| Crystal | Space group | System | Method | Result |
|---|---|---|---|---|
| Sc3AlN4 | I4/mmm | +0.5% biaxial strain in the (001) plane | MACE-MPA-0 (machine-learned potential) | total energy per atom referenced to zero strain 0.682 meV/atom; mean in-plane stress σ∥ (positive = tensile) 2.002 GPa |
| β-tin | - | 2 GPa | PW91 | basal-plane ρλ 7.895 10⁻¹⁶ Ω m²; bulk resistivity × MFP, c direction 9.465 10⁻¹⁶ Ω m² |